First-principles data

Compound & Space group & Method & ΔE$_{f}$ [eV/atom] \\
\hline
Mn$_{13}$Fe$_{2}$ & P$\bar{4}$2$_{1}$m, No. 113 & r2SCAN & 0.07 \\